First-principles data

adsorbed CHCCCH on Mo(110) by optB88-vdW//rev-vdW-DF2 (remark: the same calculation in rev-vdW-DF2 missed its lab check on binding energies) => ΔG_ads (harmonic approximation, 200 °C, 10 Pa) -4.14 eV, ΔG_ads (harmonic approximation, 300 °C, 10 Pa) -3.85 eV, ΔG_ads (harmonic approximation, 400 °C, 10 Pa) -3.56 eV